{"compound": "gaseous Mo(PF3)2⁻", "system": "doublet, anion of: bis(trifluorophosphine)molybdenum", "method": "ωB97X-D3(BJ)", "r(Mo-P) (center to ligand) [Å]": 2.143, "∠P–Mo–P [°]": 84}